Compound & Space group & Case & Theory & Result & lab value \\
\hline
BAs & P63/mmc & -1% biaxial strain in the (0001) plane & rev-vdW-DF2 & calculated band gap 0.00 eV & unstrained BAs (cubic, F-43m): band gap 1.81 eV \\
Co1 F6 K2 Ni1 & P4/mmm & - & MACE-MPA-0 (machine-learned potential) & lowest zone-center optical phonon frequency (negative if imaginary) 95.27 1/cm & - \\
MoSeTe & P-3m1 & +1.5% biaxial strain in the (0001) plane & LDA (VWN) & calculated minimum direct energy gap 1.098 eV & - \\
Mo2 Re1 S8 W1 & P-6m2 & - & revTPSS & density of states within about 0.4 eV of the Fermi energy 0.249 states/eV per atom & - \\